Calculated properties

With rev-vdW-DF2, we obtain for the band of the Si-O stretch of O bonded to Mo and Si (mixed with the Mo-O stretch of O bonded to Mo and Si; one mode per cell) at the reacting site after the step O-MoCl3(OH)* + H2O → O-MoCl2(OH)2* + HCl (earlier: MoCl5 binds at O-H and loses Cl as HCl, then H2O replaces the grafted group's Cl with OH, releasing HCl) on α-cristobalite SiO2(101) with 4.9 single silanols per nm² (1.6 nm² cell) (remark: the product may have lower forms) a mean length of the stretching bonds of 1.667 Å.